Computed values

vdW-DF2 predicts that SiH₂Cl₂/Ir(111), clean surface (coverage 0.98 per nm², reacted: split into SiCl2 (on Ir) and 2 × H (on Ir), 2 Si-H bonds opened) has a shortest bond length between an Si atom of the adsorbate and an Ir atom of the surface of 2.37 Å.